Simulation summary

a (211)-oriented PdPtIn2 surface (Fm-3m, cubic) was studied in DFT-r2SCAN, where its workfunction equals 4.45 eV.
BaPdTe2 (Cmcm, orthorhombic) was studied in DFT-r2SCAN, where its calculated VBM–CBM gap equals 0.00 eV.
Within DFT (LDA), a (20-21)-oriented TiPd3 surface (P6_3/mmc, hexagonal) is found to have a workfunction of 5.04 eV.
NiCuZn2Sb (P3m1, trigonal) was studied in r2SCAN+rVV10, where its atomic volume equals 15.4 Å3/atom.
RbZn2GaS4 (C2/c, monoclinic) was studied in DFT-r2SCAN, where its K_0 equals 44 GPa.
Within DFT-r2SCAN, Ba3BiO5 (C2/m, monoclinic) is found to have a density of 6.56 g/cm³, a decomposition energy (negative if stable) of 20 meV/atom and a cohesive energy per atom of 4.84 eV/atom.
Within DFT-r2SCAN, Pb2TiOF6 (C2/m) is found to have a shear modulus of 22 GPa and an elastic modulus of 57 GPa.
Within r2SCAN+rVV10, RhPt2 (Immm, orthorhombic) is found to have a net spin moment of 0.64 μB/atom.
Within DFT-PBEsol, a (221)-oriented Hf2TaSi2 surface (P4/mbm, tetragonal) is found to have a surface energy σ of 2.56 J m-2.
Within DFT-r2SCAN, MgZnO2 (Pmmn, orthorhombic) is found to have an energy gain upon hole self-trapping of 0.31 eV and a self-trapped hole level depth of 1.25 eV.
InTaO4 (indium tantalate) (I4_1md, tetragonal) was studied in r2SCANh, where its net spin moment equals 0.00 μB/atom.
GaO (gallium monoxide) (P6_3/mmc, hexagonal) was studied in DFT-r2SCAN, where its r2SCAN-calculated ε_inf equals 5.02.